Computed values

Q: What does r²SCAN give for BaLa4Au5 (No. 123)?
A: The plasma frequency is 4.29 eV, the rms Fermi velocity is 5.08 ×10⁵ m/s, the resistivity times mean free path is 14.4 ×10⁻¹⁶ Ω m², the lowest plasma frequency is 3.32 eV, the highest plasma frequency is 4.70 eV and the resistivity times mean free path along best axis is 12.0 ×10⁻¹⁶ Ω m².

Task: estimate the r²SCAN result for PuRhPdAu (No. 47).
Answer: plasma frequency 2.20 eV, rms Fermi velocity 2.74 ×10⁵ m/s, resistivity times mean free path 33.2 ×10⁻¹⁶ Ω m², lowest plasma frequency 1.96 eV, highest plasma frequency 2.34 eV and resistivity times mean free path along best axis 27.1 ×10⁻¹⁶ Ω m²